{"compound": "reduction [WOF₃(OH)(H₂O)]⁻ + e⁻ → [WF₃(OH)₃]²⁻ in water", "method": "ωB97M-V/SMD//B3LYP-D4 with no outer waters and a literature proton hydration energy", "remark": "this method missed its lab check; the method's mean absolute error on like measurements is 0.49 V", "standard reduction potential vs SHE [V]": -1.40}
{"compound": "reduction half-reaction [TiCl(OH)₃(H₂O)₂] + H⁺ + e⁻ ⇌ [TiCl(OH)₂(H₂O)₃] in aqueous solution", "method": "ωB97M-V/SMD//B3LYP-D4 with no outer waters", "remark": "this method missed its lab check; the method's mean absolute error on like measurements is 0.49 V", "standard reduction potential vs SHE [V]": -0.10}
{"compound": "the aqueous half-reaction [WO2Cl(OH)2(H2O)]⁻ + H⁺ + e⁻ ⇌ [WOCl(OH)3(H2O)]⁻", "method": "ωB97M-V/C-PCM//B3LYP-D4 with no outer waters", "remark": "the same calculation in ωB97M-V/SMD missed its lab check", "standard reduction potential vs SHE [V]": -0.41}
{"compound": "aqueous half-reaction [As(HPO4)(OH)4]⁻ + 2 e⁻ ⇌ [AsO(PO4)(OH)]³⁻ + 2 H2O", "system": "ligand, in any protonation state: phosphate", "method": "r2SCAN-D4/SMD//B3LYP-D4 with no outer waters and a literature proton hydration energy", "remark": "the same calculation in ωB97M-V/SMD missed its lab check; the method's mean absolute error on like measurements is 0.26 V", "standard reduction potential vs SHE [V]": -0.29}